Calculated properties

Compound, Symmetry, Theory, Result
orthorhombic Al4P3As, Amm2, LDA, conduction-band effective mass 0.31 m_e
rhombohedral Zn2PI, R3m, PBEsol, bulk modulus 32 GPa